{"compound": "α-cristobalite SiO2(101) surface with 4.9 single silanols/nm²", "system": "etch step (*O)2SnF2 + HF(g) + H2O(g) → (*O)SnF3···*OH + H2O(g) (HF adding across the Sn-O back bond, with H2O as the proton's relay; once the site has reacted with 1 HF; Sn in place of the reacting Si atom; the site also has a dative bond to *OH), cell area 1.63 nm²", "method": "r2SCAN+rVV10", "remark": "the saddle covers only a later part of the step", "zero-point correction to the activation barrier (from the start of the path) [eV]": -0.06, "zero-point correction to the transition-state energy (relative to the separated reactants) [eV]": 0.13}
{"compound": "hydrogen-terminated silicon (110) with one Si-H bond per top-layer atom", "system": "etch step (*Si)(*SiH)SiF2 + HF(g) + H2O(g) → (*SiH)SiF3 + *SiH + H2O(g) (HF breaking the Si-Si back bond, with H2O as the proton's relay; once the site has reacted with 1 HF), cell area 1.25 nm²", "method": "r2SCAN+rVV10", "zero-point correction to the activation barrier (from the adsorbed state) [eV]": 0.02, "zero-point correction to the transition-state energy (relative to the separated reactants) [eV]": 0.18, "zero-point correction to the co-adsorption energy of both molecules before reaction [eV]": 0.16, "zero-point correction to the reaction energy (from the separated reactants to the separated products) [eV]": 0.04}